Calculated properties

1. the aqueous oxidation of the Si-C bond of SiF3-CH2SiH3 (a cluster model of SiC or SiCO) by peracetic acid, 3 further explicit waters, etchant at 1 mol/L, multistep oxidation: LC-ωPBE-D3(BJ)/SMD//B3LYP-D4 (remark: this method missed its lab check) Gibbs energy barrier at 25 °C (largest rise from the reactants or any minimum reached first) 147.3 kJ/mol, log10 of the Eyring rate per bond in s⁻¹ (25 °C, 1 mol/L of etchant) -13.0
2. OH⁻ attack on the Si-O bond of Si(OH)3-OH in water, no extra explicit waters, [etchant] = 1 mol/L, by an associative mechanism: DLPNO-CCSD(T)/CBS//B3LYP-D4 plus ωB97M-V/SMD solvation (remark: this method missed its lab check; with so few waters the barrier may be far off) Gibbs energy barrier at 25 °C (largest rise from the reactants or any minimum reached first) 58.5 kJ/mol, log10 of the Eyring rate per bond in s⁻¹ (25 °C, 1 mol/L of etchant) 2.5
3. cleavage of the Hf–O bond by HF in water for the HfF3-OHf(OH)3 cluster model of HfO2, 3 added explicit waters, c(etchant) = 1 mol/L, via initial addition of the new group to the metal: r2SCAN-D4/SMD//B3LYP-D4 (remark: this method missed its lab check; the metal has fewer neighbors than in many solids, so may react far more easily than its film; the metal may hold too few waters; ωB97M-V's barriers on metals are below measured ones; forms with a further bridge, which can be much lower, were left out) Gibbs energy barrier at 25 °C (largest rise from the reactants or any minimum reached first) 59.7 kJ/mol, log10 of the Eyring rate per bond in s⁻¹ (25 °C, 1 mol/L of etchant) 2.3
4. HF-induced Sn–O bond scission in SnF3-OSi(OH)3 (a cluster representing tin silicate) in water, 3 added explicit waters, c(etchant) = 1 mol/L, via initial addition of the new group to the metal: LC-ωPBE-D3(BJ)/SMD//B3LYP-D4 (remark: this method missed its lab check; the metal has fewer neighbors than in many solids, so may react far more easily than its film; the metal may hold too few waters; ωB97M-V's barriers on metals are below measured ones; forms with a further bridge, which can be much lower, were left out) Gibbs energy barrier at 25 °C (largest rise from the reactants or any minimum reached first) 59.1 kJ/mol, log10 of the Eyring rate per bond in s⁻¹ (25 °C, 1 mol/L of etchant) 2.4
5. the aqueous oxidation of the Si-Ge bond of Si(OH)3-GeH3 (a cluster model of SiGe) by ClO⁻, 3 further explicit waters, etchant at 1 mol/L, one-step oxidation: ωB97M-V/C-PCM//B3LYP-D4 (remark: this method missed its lab check; only the oxidant's O transfer was searched, and its Cl transfer may be much faster; ωB97M-V's barriers for Ge and SiGe are far above those from measured etch rates) Gibbs energy barrier at 25 °C (largest rise from the reactants or any minimum reached first) 37.2 kJ/mol, log10 of the Eyring rate per bond in s⁻¹ (25 °C, 1 mol/L of etchant) 6.3
6. aqueous cleavage of the Zn-O bond of Zn(OH)(H2O)2-OZn(OH)(H2O)2 (a cluster model of an oxide of In, Ga, Zn or Sn, such as IGZO or ITO) by two HF, 1 M preassembled etchant plus 3 more explicit water molecules, initial binding of the incoming ligand at the metal, not the lowest channel identified: r2SCAN-D4/SMD//B3LYP-D4 (remark: this method missed its lab check; the metal has fewer neighbors than in many solids, so may react far more easily than its film; the metal may hold too few waters; ωB97M-V's barriers on metals are below measured ones; forms with a further bridge, which can be much lower, were left out) Gibbs energy barrier at 25 °C (largest rise from the reactants or any minimum reached first) 31.7 kJ/mol
7. aqueous-phase HF2⁻ attack cleaving the Hf–N linkage of the HfF3-NH2 cluster representing an oxidized hafnium nitride surface, 3 added explicit waters, c(etchant) = 1 mol/L, via initial addition of the new group to the metal: LC-ωPBE-D3(BJ)/SMD//B3LYP-D4 (remark: this method missed its lab check; the metal has fewer neighbors than in many solids, so may react far more easily than its film; the metal may hold too few waters; ωB97M-V's barriers on metals are below measured ones) Gibbs energy barrier at 25 °C (largest rise from the reactants or any minimum reached first) 50.4 kJ/mol, log10 of the Eyring rate per bond in s⁻¹ (25 °C, 1 mol/L of etchant) 4.0
8. Si-Si bond of Si(OH)-Si at a corner of an H-terminated ten-atom silicon cluster (a (111) surface model), oxidized by the ClO⁻ anion in water, one-step oxidation pathway at c_etchant = 1 M, model with 3 additional explicit H₂O: ωB97M-V/SMD//B3LYP-D4 (remark: this method missed its lab check; only the oxidant's O transfer was searched, and its Cl transfer may be much faster) Gibbs energy barrier at 25 °C (largest rise from the reactants or any minimum reached first) 36.1 kJ/mol, log10 of the Eyring rate per bond in s⁻¹ (25 °C, 1 mol/L of etchant) 6.5, log10 of the second-order Eyring rate constant per bond in L mol⁻¹ s⁻¹ (25 °C, dilute limit) 6.5
9. OH⁻-mediated In–P bond scission in the InP model cluster In(OH)2(H2O)-PH2 in water, hydrolysis, alternative to the lowest path located, +6 explicit H2O, 1 M etchant: ωB97M-V/SMD//B3LYP-D4 (remark: this method missed its lab check; the metal has fewer neighbors than in many solids, so may react far more easily than its film; the metal may hold too few waters; ωB97M-V's barriers on metals are below measured ones) Gibbs energy barrier at 25 °C (largest rise from the reactants or any minimum reached first) 111.2 kJ/mol
10. GeH2(SiH3)-SiH3 + H2O2 reaction in water (Ge–Si bond oxidation, cluster model of SiGe), 6 additional explicit water molecules, 1 M etchant, single-step oxidation, alternative to the lowest pathway found: ωB97M-V/C-PCM//B3LYP-D4 (remark: this method missed its lab check; ωB97M-V's barriers for Ge and SiGe are far above those from measured etch rates) Gibbs energy barrier at 25 °C (largest rise from the reactants or any minimum reached first) 133.6 kJ/mol
11. wet-etch step in which aqueous F⁻ together with NH4⁺ breaks the Si-Ge bond of SiH(OH)2-GeH3 (cluster model for SiGe), 3 additional explicit water molecules, 1 M preassociated etchant, associative pathway: ωB97M-V/SMD//B3LYP-D4 (remark: this method missed its lab check; ωB97M-V's barriers for Ge and SiGe are far above those from measured etch rates) Gibbs energy barrier at 25 °C (largest rise from the reactants or any minimum reached first) 31.4 kJ/mol, log10 of the Eyring rate per bond in s⁻¹ (25 °C, 1 mol/L of preassociated etchant) 7.3
12. aqueous oxidation of the Si-Si bond of SiF3-SiH2CH3 (a cluster model of carbon-doped silicon) by HO2⁻, 1 M etchant, +3 explicit H2O, multi-step oxidation: ωB97M-V/SMD//B3LYP-D4 (remark: this method missed its lab check; another path, with a much lower barrier, may be taken instead) Gibbs energy barrier at 25 °C (largest rise from the reactants or any minimum reached first) 37.2 kJ/mol, log10 of the Eyring rate per bond in s⁻¹ (25 °C, 1 mol/L of etchant) 6.3